formula, space group, functional, result
Li3AsO4 (lithium orthoarsenate), Pmn21, r2SCAN meta-GGA, bulk modulus 71 GPa
Ga6Co6Zr, Immm, r2SCAN meta-GGA, plasma frequency 1.26 eV; rms Fermi velocity 1.94 ×10⁵ m/s; resistivity times mean free path 66.0 ×10⁻¹⁶ Ω m²; lowest plasma frequency 0.92 eV; highest plasma frequency 1.64 eV; resistivity times mean free path along best axis 39.7 ×10⁻¹⁶ Ω m²
Mg5Ca4Sr, P4/mmm, r2SCAN meta-GGA, mean Bader basin volume (Sr) 25.2 Å³; mean Bader basin volume (Ca) 18.5 Å³; mean Bader basin volume (Mg) 45.0 Å³
GaHfIr2, P4/mmm, r2SCAN meta-GGA, states at the Fermi level per eV per atom of its element (Ir 5d) 0.25; states at the Fermi level per eV per atom of its element (Hf 5d) 0.21; states at the Fermi level per eV per atom of its element (Ga 4s) 0.12; states at the Fermi level per eV per atom of its element (Ga 4p) 0.11